First-principles data

180° domain wall on (010) in polar orthorhombic (Pca21) Hf0.5Zr0.5O2, with the tetragonal pattern kept and the polar layers shifted by half a cell, cations ordered in planes that alternate along c, at +2% biaxial strain across the polar axis by r2SCAN+rVV10 (remark: not checked against measurements) -> calculated electronic band gap (of a single domain, on the supercell's k-mesh) 4.5 eV, calculated electronic band gap (with the walls, on the supercell's k-mesh) 4.5 eV, upward shift of the valence band top from its single-domain position 0.02 eV, ΔEc relative to a single domain 0.01 eV